Simulation summary

Calculations on CaMg2BiAs [P3m1, trigonal] with r2SCAN+rVV10 yield a shear modulus G of 32.2 GPa, an elastic modulus (E) of 78.5 GPa, a Poisson's ratio of 0.22, a D_calc of 4.71 g/cc, an inverse volume compressibility of 46.8 GPa and a universal anisotropy factor A_U of 0.07.
Calculations on Co2P2O7·2H2O [P21/c, monoclinic] with r2SCAN+U yield a shear modulus G of 37.9 GPa, an elastic modulus (E) of 97.0 GPa, a Poisson's ratio of 0.28, a D_calc of 3.35 g/cc, an inverse volume compressibility of 70.9 GPa and a universal anisotropy factor A_U of 0.53.
With r2SCAN+U, we obtain for Mn7FeO10Cl3 [Fm-3m] a shear modulus G of 56.1 GPa, an elastic modulus (E) of 148 GPa, a Poisson's ratio of 0.32, a D_calc of 4.13 g/cc, an inverse volume compressibility of 136 GPa and a universal anisotropy factor A_U of 0.00.
Calculations on C14 FeBe2 [P63/mmc, hexagonal] with r2SCAN meta-GGA yield a shear modulus G of 157 GPa, an elastic modulus (E) of 351 GPa, a Poisson's ratio of 0.12, a D_calc of 4.74 g/cc, an inverse volume compressibility of 154 GPa and a universal anisotropy factor A_U of 0.01. In the lab, it shows a density of 4.632 g/cm³ (X-ray density).
Calculations on Cs2NiFe(CN)6 [Fm-3m, cubic] with r2SCAN meta-GGA yield a shear modulus G of 19.8 GPa, an elastic modulus (E) of 53.9 GPa, a Poisson's ratio of 0.36, a D_calc of 3.35 g/cc, an inverse volume compressibility of 64.9 GPa and a universal anisotropy factor A_U of 5.4.
Calculations on Zr6ZnGa [P4/mmm, tetragonal] with r2SCAN meta-GGA yield a shear modulus G of 52.1 GPa, an elastic modulus (E) of 133 GPa, a Poisson's ratio of 0.28, a D_calc of 6.91 g/cc, an inverse volume compressibility of 100 GPa and a universal anisotropy factor A_U of 0.46.
Calculations on In4Ga [P-1] with r2SCAN meta-GGA yield a shear modulus G of 6.0 GPa, an elastic modulus (E) of 17.3 GPa, a Poisson's ratio of 0.43, a D_calc of 7.09 g/cc, an inverse volume compressibility of 40.0 GPa and a universal anisotropy factor A_U of 2.8.
With r2SCAN+rVV10, we obtain for C20H38N2O8 [P-1, triclinic] a shear modulus G of 6.4 GPa, an elastic modulus (E) of 16.5 GPa, a Poisson's ratio of 0.29, a D_calc of 1.38 g/cc, an inverse volume compressibility of 12.7 GPa and a universal anisotropy factor A_U of 1.1.
With r2SCAN meta-GGA, we obtain for Rb2Zn3S4 [Ibam, orthorhombic] a shear modulus G of 17.5 GPa, an elastic modulus (E) of 44.5 GPa, a Poisson's ratio of 0.27, a D_calc of 3.81 g/cc, an inverse volume compressibility of 32.4 GPa and a universal anisotropy factor A_U of 0.42.
Calculations on Hf2RuAu3 [P4mm, tetragonal] with r2SCAN meta-GGA yield a shear modulus G of 66.2 GPa, an elastic modulus (E) of 177 GPa, a Poisson's ratio of 0.34, a D_calc of 16.3 g/cc, an inverse volume compressibility of 181 GPa and a universal anisotropy factor A_U of 1.6.
Calculations on Rb2S2 [Immm, orthorhombic] with r2SCAN+rVV10 yield a shear modulus G of 5.1 GPa, an elastic modulus (E) of 13.9 GPa, a Poisson's ratio of 0.37, a D_calc of 2.68 g/cc, an inverse volume compressibility of 17.1 GPa and a universal anisotropy factor A_U of 2.0. Measurements on Rb2S2 (phase not stated) find a density of 2.79 g/cm³.
Calculations on NiCu8Au2 [C2/m, monoclinic] with r2SCAN meta-GGA yield a shear modulus G of 44.5 GPa, an elastic modulus (E) of 122 GPa, a Poisson's ratio of 0.38, a D_calc of 11.6 g/cc, an inverse volume compressibility of 164 GPa and a universal anisotropy factor A_U of 1.8.
Calculations on TiIr2Cu [P4/mmm, tetragonal] with r2SCAN meta-GGA yield a shear modulus G of 114 GPa, an elastic modulus (E) of 299 GPa, a Poisson's ratio of 0.31, a D_calc of 15 g/cc, an inverse volume compressibility of 260 GPa and a universal anisotropy factor A_U of 0.66.
Calculations on Y2AuAl6Ge4 [R-3m, rhombohedral] with r2SCAN meta-GGA yield a shear modulus G of 50.3 GPa, an elastic modulus (E) of 126 GPa, a Poisson's ratio of 0.26, a D_calc of 5.25 g/cc, an inverse volume compressibility of 86.8 GPa and a universal anisotropy factor A_U of 0.28.
Calculations on La4AsSe3 [I4/mmm, tetragonal] with r2SCAN+rVV10 yield a shear modulus G of 40.0 GPa, an elastic modulus (E) of 102 GPa, a Poisson's ratio of 0.27, a D_calc of 6.34 g/cc, an inverse volume compressibility of 75.2 GPa and a universal anisotropy factor A_U of 2.1.
With r2SCAN meta-GGA, we obtain for La2HfO5 [C2/c, monoclinic] a shear modulus G of 63.4 GPa, an elastic modulus (E) of 166 GPa, a Poisson's ratio of 0.31, a D_calc of 7.31 g/cc, an inverse volume compressibility of 145 GPa and a universal anisotropy factor A_U of 0.61.